DFT results

Q: What does r2SCAN+rVV10 give for Rh on Pb's site in galena (PbS) (Fm-3m)?
A: The r_min(Rh–S), charge state q = -3 is 2.38 Å and the displacement of Rh from the lattice site in charge state -3 is 1.51 Å.